DFT results

We ran HSE06 on r2SCAN geometries on an O atom (bonded to 1 In, 2 Ga and 1 Zn; 3.75 Å from the defect) at interstitial H (charge -1; as a hydroxyl; nearest metals In at 2.3 Å, Ga at 2.5 Å, In at 2.5 Å, Ga at 2.8 Å and Zn at 3.0 Å) in a-InGaZnO4 obtained at a quenching rate of 3 K ps⁻¹ (remark: such values missed their lab check; a learned potential made the glass; metals trap two of the electrons, and in HSE06 such forms are almost never as stable as charge +1) and found that its NQCC C_Q for ¹⁷O is 4.81 MHz.